| crystal | case | functional | remark | result |
|---|---|---|---|---|
| 4H-silicon carbide | Ir_Si defect, 4H polytype, charge -1, spin 1, on the hexagonal site of Si, about Cs symmetry, nucleus: C with 3 Si at 1.84 to 1.85 Å and 1 Ir at 2.04 Å, 2.04 Å from the atom with the most spin | PBEsol on HSE06 geometries | the ground state is unsure | isotropic ¹³C hyperfine coupling constant 2.40 MHz; anisotropic ¹³C HFC A_aniso (A∥ = A_iso + 2A_aniso) 5.38 MHz; spin density integrated over the atom's Voronoi cell 0.160 electrons |
| cubic diamond (carbon) | Ni_C defect, charge +1, spin 1/2, about C2v symmetry, nucleus: C with 4 C at 1.52 to 1.56 Å, 2.47 Å from the atom with the most spin, mean of 4 alike | r²SCAN on HSE06 geometries | in a test radical the isotropic part was over 25% off the all-electron value | isotropic ¹³C hyperfine coupling constant -9.43 MHz; anisotropic ¹³C HFC A_aniso (A∥ = A_iso + 2A_aniso) 0.75 MHz |